{"compound": "RhMn₄Ta", "space_group": "F4̄3m, No. 216", "method": "DFT-r2SCAN", "a-axis lattice constant [angstrom]": 6.635}
{"compound": "SrNiSiN", "space_group": "P4/nmm", "system": "As substituting for N, 1 in 8", "method": "DFT-r2SCAN", "a-axis lattice constant [angstrom]": 3.885, "cell length c [angstrom]": 8.646, "mean distance between the dopant and the closest atom [angstrom]": 2.244, "per-atom volume change ΔV/V0 [%]": 5.338}
{"compound": "Ga3AlPAs3", "space_group": "Pmm2", "method": "DFT-r2SCAN", "a-axis lattice constant [angstrom]": 3.972, "b-axis length [angstrom]": 7.943, "cell length c [angstrom]": 5.616}
{"compound": "Zr2TaRh", "space_group": "P4/mmm", "system": "W substituting for Ta, 1 in 8", "method": "DFT-r2SCAN", "a-axis lattice constant [angstrom]": 3.299, "cell length c [angstrom]": 6.929, "mean dopant-site bond length (CN = 14) [angstrom]": 3.124, "per-atom volume change ΔV/V0 [%]": -0.446}